Formula; Symmetry; Theory; Remark; Result
Si6 Ta2 Ti1; C222, orthorhombic; PET-MAD-S 1.6 (machine-learned potential); -; "G_H 133.5 GPa; polycrystalline Young's modulus (Hill) 310.9 GPa; Poisson's ratio (Hill) 0.165; aggregate compressional wave velocity V_P 6.629 km/s; polycrystalline shear wave velocity 4.200 km/s; θ_D from elastic constants 569.3 K"
Ga1 I4 In3 Se4; P1, triclinic; PET-OMat-S+D3(BJ) (machine-learned potential); -; "G_H 8.01 GPa; polycrystalline Young's modulus (Hill) 20.63 GPa; max. Γ phonon freq. (computed cell) 243.3 1/cm; mixing enthalpy with respect to C2/m GaSeI and C2/m InSeI 2.961 meV atom⁻¹; Poisson's ratio (Hill) 0.287"
At2 Zn1; P4₂/nmc, tetragonal; rVV10; -; "G_H 8.13 GPa; polycrystalline Young's modulus (Hill) 21.32 GPa; second-order elastic constant C11 43.28 GPa; second-order elastic constant C12 5.45 GPa; second-order elastic constant C13 13.52 GPa"
Mn3 Nb2 Sc1; P4/mmm, tetragonal; PET-OMat-S (machine-learned potential); -; "G_H 62.47 GPa; polycrystalline Young's modulus (Hill) 164.1 GPa; second-order elastic constant C11 279.1 GPa; second-order elastic constant C12 88.30 GPa; second-order elastic constant C13 79.39 GPa; second-order elastic constant C33 267.6 GPa"
MgZn2Se3; Imm2; PET-OMAD-S (machine-learned potential); -; "G_H 22.04 GPa; polycrystalline Young's modulus (Hill) 58.44 GPa; Poisson's ratio (Hill) 0.326; aggregate compressional wave velocity V_P 4.308 km/s; polycrystalline shear wave velocity 2.189 km/s; θ_D from elastic constants 254.7 K"
RbBaCO3F; P-6m2; vdW-DF3-opt2; doubtful: the cell is unstable against strain in DFT; "G_H 14.09 GPa; polycrystalline Young's modulus (Hill) 37.98 GPa; second-order elastic constant C11 66.85 GPa; second-order elastic constant C12 46.02 GPa; second-order elastic constant C13 15.40 GPa; second-order elastic constant C33 87.39 GPa"
Cd6 S3 Se2 Te1; P3m1, trigonal; MACE-MPA-0 (machine-learned potential); -; "G_H 13.59 GPa; polycrystalline Young's modulus (Hill) 36.80 GPa; second-order elastic constant C11 59.48 GPa; second-order elastic constant C12 34.87 GPa; second-order elastic constant C13 29.01 GPa; second-order elastic constant C33 73.59 GPa"
Hg1 S1 Te2 Zn2; Imm2, orthorhombic; PBEsol; -; "G_H 20.72 GPa; polycrystalline Young's modulus (Hill) 55.05 GPa; Poisson's ratio (Hill) 0.328; aggregate compressional wave velocity V_P 3.565 km/s; polycrystalline shear wave velocity 1.803 km/s"